Within DFT (r2SCAN), the BaZn₂Si₂O₇ (001) surface (space group Cmcm, #63) (terminated by a half-occupied layer of Zn, with 2 O beneath) is found to have a surface energy γ of 1.00 J/m². the Zn₂HfO₄ (201̄) surface (space group C2/m, #12) (O-terminated, with Zn beneath) was studied in DFT (r2SCAN), where its surface energy γ equals 1.17 J/m². the α-Zr₂N₂S (011̄1) surface (N-terminated, with Zr beneath) was studied in DFT (r2SCAN), where its surface energy γ equals 1.07 J/m². The (101) surface of Sc3Zn5 (space group I4/mmm) (ending in half a plane of Zn over Zn and Sc) was studied in DFT (r2SCAN), where its surface energy γ equals 1.51 J/m². Within DFT (r2SCAN), the pyrite-type zinc disulfide (100) surface (S-terminated, with Zn beneath) is found to have a surface energy γ of 0.32 J/m². the In₄As₃Te (102) surface (space group I4̄2m, #121) (In-terminated, with In₂As₃Te beneath) was studied in r2SCAN+rVV10, where its surface energy γ equals 0.49 J/m². Within r2SCAN+rVV10, the Ba₃SrCa₂Te₆ (112̄) surface (space group C2/m, #12) (Ba₃SrCa₂Te₆-terminated, with Ba₃SrCa₂Te₆ beneath) is found to have a surface energy γ of 0.40 J/m². Within r2SCAN+rVV10, the Bi₃AsS₆ (101̄) surface (space group P2₁/m, #11) (S-terminated, with Bi beneath) is found to have a surface energy γ of 0.31 J/m². the chalcopyrite copper aluminium diselenide (102) surface (CuAlSe₂-terminated, with CuAlSe₂ beneath) was studied in DFT (r2SCAN), where its surface energy γ equals 0.53 J/m². the B11 TiAg (100) surface (TiAg-terminated, with TiAg beneath) was studied in DFT (r2SCAN), where its surface energy γ equals 1.82 J/m². the double perovskite NaNd₂IrO₆ (010) surface (O-terminated, with O and Nd beneath) was studied in DFT (r2SCAN), where its surface energy γ equals 1.34 J/m². the Ca₂LaSbO₆ (101̄) surface (space group P2₁/c, #14) (O-terminated, with O, O and Ca₂LaSb beneath) was studied in DFT (r2SCAN), where its surface energy γ equals 1.18 J/m². Within DFT (r2SCAN), the GaV₂O₅ (011̄) surface (space group P1̄, #2) (Ga-terminated, with a half-occupied layer of O, O and V beneath) is found to have a surface energy γ of 1.17 J/m². the 3R-copper gallium oxide (011̄5) surface (terminated by a half-occupied layer of Cu, with O beneath) was studied in DFT (r2SCAN), where its surface energy γ equals 1.29 J/m². the LaAg(SeO₄)₂ (011̄) surface (space group P1̄, #2) (O-terminated, with a half-occupied layer of O, LaSe and O beneath) was studied in DFT (r2SCAN), where its surface energy γ equals 0.42 J/m². Within DFT (r2SCAN), the weberite-type Gd₃NbO₇ (011) surface (space group C222₁, #20) (O-terminated, with O and O beneath) is found to have a surface energy γ of 0.88 J/m².